La2ScFeO6 (space group P4/mmm, tetragonal)
functional: PBEsol
calculated VBM–CBM gap: 0.00 eV

HfZrSe2Te2 (space group Pm), -1.6% uniaxial strain along [001]
functional: LDA
calculated VBM–CBM gap: 0.00 eV

CaZrAs2 (space group R-3m, rhombohedral)
functional: PBE
calculated VBM–CBM gap: 0.00 eV

In2GaP3 (space group P3m1, trigonal)
functional: HSE06@PBE
calculated VBM–CBM gap: 1.32 eV

BVO4 (space group Cmmm, orthorhombic)
functional: PBE+U
calculated VBM–CBM gap: 0.34 eV

HfZrTi2O8 (space group C222)
functional: PBEsol
calculated VBM–CBM gap: 2.24 eV

cuprite Cu2O, (111) plane strained biaxially by +1.2%
functional: optB88-vdW
calculated VBM–CBM gap: 0.49 eV
observed: unstrained Cu2O (cuprite, Pn-3m): band gap = 2.1 eV

Sc2AlN3 (space group P-3m1, trigonal), under uniaxial strain of -1.2% in the [0001] direction
functional: HSE06
calculated VBM–CBM gap: 1.41 eV

Hf2NbVN4 (space group C2/m, monoclinic), uniaxial [010] strain of +1.6%, laterally clamped
functional: PBEsol
calculated VBM–CBM gap: 0.00 eV

InGaO3 (space group R-3, rhombohedral), (0001) plane strained biaxially by +0.5%
functional: PBEsol
calculated VBM–CBM gap: 1.60 eV
observed: unstrained InGaO3 (β-Ga2O3 type, C2/m): band gap = 3.3 eV (approximate)

Cr3B4 (space group Immm, orthorhombic), (100) plane strained biaxially by +3%
functional: optB86b-vdW
calculated VBM–CBM gap: 0.00 eV
observed: unstrained Cr3B4 (Immm): band gap = 0 eV (metallic, no gap)

ordered Mo0.5W0.5Co2 (space group F-43m, cubic)
functional: r2SCAN
calculated VBM–CBM gap: 0.00 eV